Simulation summary

Crystal	Case	Method	Remark	Result
O vacancy near the interface of SiO2 on both polar faces of 4H-SiC	2.6 Å into the amorphous SiO2 from interface 2, the C face, (000-1), of 4H-SiC against SiO2, total charge 0, reaction: Si-Si + H2 → Si-H + H-Si	RPBE	one path at one site in one model; not checked against measurements	energy of the initial state with respect to the neutral site plus free H2 0.23 eV; E_TS − E(site⁰) − E(H2, gas) 2.40 eV; final-state energy, E_FS, with the bare neutral site and H2 in the gas phase as the energy zero -0.50 eV
regular Al–O bond near the Al2O3/In-terminated InAs(001) interface	2.4 Å into the amorphous Al2O3 from interface 1, the upper cation-terminated (001) face of InAs against Al2O3, total charge 0, reaction: among the atoms of Al-O + H2, a step that breaks O-Al, O-Al, Al-O, Al-O, Al-O, Al-O and H-H and forms In-H, Al-O, Al-O, O-Al and O-H	HSE06	one path at one site in one model; an end point may not be fully relaxed; not checked against measurements	energy of the initial state with respect to the neutral site plus free H2 0.52 eV; final-state energy, E_FS, with the bare neutral site and H2 in the gas phase as the energy zero 0.59 eV
V_O near the HfSiO4/Si(001) interface	7.1 Å into the amorphous HfSiO4 from interface 1, the upper (001) face of Si against HfSiO4, total charge 0, reaction: the O vacancy + H2 → 2 H on its cations	RPBE	one path at one site in one model; not checked against measurements	energy of the initial state with respect to the neutral site plus free H2 0.04 eV; E_TS − E(site⁰) − E(H2, gas) 0.83 eV; final-state energy, E_FS, with the bare neutral site and H2 in the gas phase as the energy zero -0.07 eV